ZrNbW2N4 in P-6m2, neutral N monovacancy (next to 3 W and 3 Zr), 32-atom cell, chemical potentials of the pure elements | HSE06 (remark: doubtful: it includes the strain energy of another functional's geometry) | formation enthalpy 1.67 eV
TiNb3C3 in R3m, neutral Ti monovacancy, 28-atom cell, chemical potentials of the pure elements | r2SCAN+SOC | formation enthalpy 5.13 eV
Fe3Ir13 in Amm2, neutral Ir monovacancy (site 2 of 7), in the iridium-rich limit, using a cell of 32 atoms | HSE06 (remark: doubtful: it includes the strain energy of another functional's geometry) | formation enthalpy 2.57 eV
HfTiGe in P4/nmm, neutral Ge monovacancy, 24-atom cell, chemical potentials of the pure elements | r2SCAN | formation enthalpy 4.32 eV
PdCu2In in P4/mmm, neutral Cu-on-Pd antisite defect, 32-atom cell, chemical potentials of the pure elements | r2SCAN | formation enthalpy 1.05 eV
Si2GeSn in Pmm2, neutral Si monovacancy (next to 2 Ge and 2 Si), +1.5% biaxial strain in the (001) plane ({001} in the parent tetragonal cell), 32-atom supercell, referenced to the pure elements | PBEsol | formation enthalpy 2.64 eV
GeSi3C in Cm, neutral Ge monovacancy (next to 3 C and 1 Si), 40-atom cell, chemical potentials of the pure elements | OFR2 (remark: doubtful: it includes the strain energy of another functional's geometry) | formation enthalpy 3.30 eV
Ga7AlP8 in Pm, neutral P monovacancy (site 4 of 6), 32-atom cell, chemical potentials of the pure elements | PBEsol | formation enthalpy 3.58 eV